## cubic InAs(110)/chalcopyrite CuAlTe2(110) stack
r2SCAN+rVV10 results
remark: this method missed its lab check
conduction offset (film less substrate): -1.81 eV

## HfSi2 on Si(111), with segregated W
r2SCAN with HSE06 band edges results
remark: this method failed its lab check
electron barrier: 0.46 eV
hole barrier: 0.66 eV

## R-3c Ga2O3(0001) on P42/mbc SeO2(100)
r2SCAN+rVV10 results
work of separation: 0.44 J/m²
shortest distance across: 1.99 Å
interface dipole: 1.44 eV

## TiSi2(021) [Cmcm] on a hexagonal MgTe(10-10) substrate
r2SCAN+rVV10 results
remark: this method failed a lab check: work of separation
work of separation: 0.66 J/m²

## KNbO3/LaScO3 on LaAl0.5Y0.5O3(001)
a dielectric-dependent hybrid+SOC results
hole barrier from the first layer into the second: 0.173 eV
calculated first layer's gap: 2.857 eV
calculated second layer's gap: 6.184 eV

## hexagonal NbSi2(10-11) on an orthorhombic BeSiN2(010) substrate
r2SCAN+rVV10 results
shortest distance across: 1.78 Å
interface dipole: 0.07 eV

## TiS–4H-SiC(0001) interface
DFT-r2SCAN results
interface energy: 1.23 J/m²

## crystalline HfTi/amorphous HfO2, interfacial oxygen 7 nm⁻²
r2SCAN with HSE06 band edges results
remark: a learned potential made the glass; doubtful
hole barrier: 4.429 eV